DFT results

| formula | symmetry | system | theory | remark | result |
|---|---|---|---|---|---|
| Cd3Zn3SeTe5 | P2/m | at 1.5 GPa | r2SCAN | - | longest Zn bond length in the first coordination shell 3.101 Å; volumetric strain -3.018 % |
| AgZnGaS3 | Cm | -2% (001) biaxial strain | HSE06 | - | longest Zn bond length in the first coordination shell 2.390 Å |
| C12H14N4O6Zn | P-1 | - | r2SCAN+D3(BJ) | - | longest Zn bond length in the first coordination shell 2.111 Å |
| Eu2MgZnAl6 | C222 | - | PBEsol | - | longest Zn bond length in the first coordination shell 2.583 Å |
| Zn7Cu | Fmmm | -4.5% (010) biaxial strain | r2SCAN | - | longest Zn bond length in the first coordination shell 2.732 Å; lattice strain perpendicular to the (010) planes 4.287 % |
| Cd3Hg2ZnTe6 | Cm | -3% (001) biaxial strain | r2SCAN | - | longest Zn bond length in the first coordination shell 2.669 Å; lattice strain perpendicular to the (001) planes 2.736 % |
| Zn2SnGeN4 | Pmn21 | +0.75% biaxial strain in the (010) plane | HSE06 | - | longest Zn bond length in the first coordination shell 2.073 Å; lattice strain perpendicular to the (010) planes -0.530 % |
| Sr4ZnCdO6 | C2/m | at p = 6 GPa | HSE06 | - | longest Zn bond length in the first coordination shell 2.107 Å; volumetric strain -5.772 % |
| Au6ZnGa | Cmmm | - | r2SCAN | - | longest Zn bond length in the first coordination shell 3.074 Å |
| Hg3ZnS2Se2 | Cmm2 | -1% uniaxial strain along [100] | r2SCAN | - | longest Zn bond length in the first coordination shell 2.476 Å; mean lateral strain ε_lat 0.338 % |
| Zn2LaAuTe4 | P2/m | at p = 2 GPa | r2SCAN | doubtful: the cell's symmetry or starting geometry may have kept it from a lower structure | longest Zn bond length in the first coordination shell 2.906 Å; volumetric strain -4.461 % |
| MgZn3STe3 | Amm2 | -2% [100] uniaxial strain | HSE06 | - | longest Zn bond length in the first coordination shell 2.705 Å; mean lateral strain ε_lat 0.562 % |
| CaZnO2 | Pmmn | -2.4% (001) biaxial strain | PBEsol | - | longest Zn bond length in the first coordination shell 2.275 Å; lattice strain perpendicular to the (001) planes 1.766 % |
| FeZn13 | C2/m | -1.2% biaxial strain in the (001) plane | r2SCAN | - | longest Zn bond length in the first coordination shell 3.147 Å; lattice strain perpendicular to the (001) planes 0.965 % |
| ordered Mg0.5Zn0.5O | C2/m | +3% (001) biaxial strain | r2SCAN | - | longest Zn bond length in the first coordination shell 2.204 Å; lattice strain perpendicular to the (001) planes -1.756 % |
| LaPdZn | Pnma | -2% uniaxial strain along [001] | r2SCAN | - | longest Zn bond length in the first coordination shell 2.750 Å; mean lateral strain ε_lat 0.889 % |